{"compound": "WMoS₄", "system": "2D sheet", "method": "HSEsol", "E_vac − E_CBM [eV]": 4.02}
{"compound": "tetragonal KNaBr₂F₈", "space_group": "I422", "system": "point defect Vac_{Br}⁰, 24-atom cell", "method": "HSE06@PBE", "calculated E_gap (HOMO-LUMO) [eV]": 2.546, "total magnetic moment per cell [μ_B]": 1, "largest atomic spin magnetic moment [μ_B]": 0.364}